LAK ΔSCF on r2SCAN geometries gives an In atom (neighbours O at 2.05, 2.07, 2.10, 2.13 and 2.22 Å; nearest metal Zn at 3.10 Å) in low-density amorphous InGaZnO₄ (4.75 g/cm³) (defect-free, melt-quenched sample 4) (remark: not checked against measurements; a learned potential made the glass) an In 3d BE shift vs. mean In BE of the defect-free film of -0.26 eV.